Simulation summary

Task: estimate the r2SCAN meta-GGA result for Ca7CdNb16O32 (Cm).
Answer: r2SCAN high-frequency relative permittivity 8.08

Q: What does r2SCAN meta-GGA give for Ca5MgO6 (C2/m)?
A: The density is 3.40 g/cm³, the E_hull (compound itself excluded from the hull) is 57 meV per atom and the crystal binding energy relative to isolated atoms is 5.55 eV per atom.